- In2Ga2BN5 (I-4m2): WC directionally averaged hole effective mass (harmonic mean) 0.251 m_0
- tin (Cmcm): PET-OMAD-S (machine-learned potential) bulk modulus B 35 GPa; vs measured: Sn (β, I41/amd): bulk modulus = 58.2 GPa (293 K)
- NbPt2Al intermetallic (P4/mmm): r2SCAN+rVV10 calculated bandgap 0.00 eV
- potassium gold oxide K3AuO2 (Ibam), at the lattice parameters of K3AgO2: revM11 calculated Eg^dir 8.061 eV
- rubidium lithium scandium antimonide RbLi2ScSb2 (P-3m1): DFT-HSE06 calculated Eg^dir 1.130 eV
- ThCr2Si2-type GdIr2Si2, ε_biax = +2% in the (001) plane, all other strains zero: HSEsol net magnetization 0.00 μ_B/atom
- ZrScFePd (I4/mmm): DFT-PBEsol mean density of states in a window of roughly ±0.4 eV centred on EF 0.740 states/eV per atom, spin polarisation near the Fermi level 7.38 %, Voigt–Reuss–Hill shear modulus 42.31 GPa, Young's modulus E in the Hill approximation 115.6 GPa, frequency of the highest optical mode at Γ in the computed cell 265.8 cm-1, largest local spin magnetic moment μ_spin 0.254 Bohr magnetons
- TiSi3C4 (R3m): PET-OMAD-S (machine-learned potential) bulk modulus B 195 GPa
- NiAu7 (Fm-3m): MS-B86bl mean density of states in a window of roughly ±0.2 eV centred on EF 0.405 states/eV per atom
- HPbSeBr (C2/m): rVV10 mean atomic volume 26.1 Å3/atom
- CuNiGaAl (P4mm), on the lattice of PdNiGaAl: DFT-r2SCAN product of resistivity and electron mean free path in the ab plane 10.01 10⁻¹⁶ Ω m², product of resistivity and electron mean free path along the c direction 13.60 10⁻¹⁶ Ω m²
- PdAu2Zn2 intermetallic (R-3m): DFT-PBEsol mean atomic volume 15.1 Å3/atom